| Compound | System | Theory | Remark | Adlayer thickness from the outermost atom of the uncoated surface to that of the adsorbates, disregarding hydrogen [Å] |
|---|---|---|---|---|
| uncoated hexagonal La2O3 (0001) | ordered monolayer of the thiol C18H38S (R-SH → RS* + H*, R = octadecyl, H* on a surface anion), packing density 3.74 molecules/nm², 2 per supercell | rev-vdW-DF2 | this kind of calculation missed its lab check; includes a rearrangement of the surface | 17.4 |
| unmodified rhodium (111) | ordered monolayer of the carboxylic acid C7H6O2 (R-COOH → RCOO* + ½ H2, R = phenyl), packing density 4.6 molecules/nm², 2 per supercell | rev-vdW-DF2 | this kind of calculation missed its lab check | 7.0 |